Simulation summary

We ran PBEsol on ordered HgSe0.25S0.75 (space group #8) and found that its density is 7.743 g/cm³, its mean distance to the nearest neighbour is 2.555 Å, its lattice constant a is 15.53 Å, its lattice constant b is 4.202 Å, its lattice constant c is 7.272 Å and its β of the conventional cell is 117.9 °. We ran r2SCAN on Zr2Si (space group #189) and found that its density is 5.877 g/cm³, its mean distance to the nearest neighbour is 2.787 Å, its lattice constant a is 7.382 Å, its lattice constant c is 3.782 Å and its mean distance from Zr to its 11 nearest neighbours is 3.060 Å. Experiment gives Zr2Si (I4/mcm) a density of 5.99 g/cm³.